First-principles data

crystal, symmetry, functional, Re(ε) at 633 nm, imaginary permittivity ε″ at 633 nm
Y3Au2Si4, C2/m, r2SCAN meta-GGA, 3.8, 18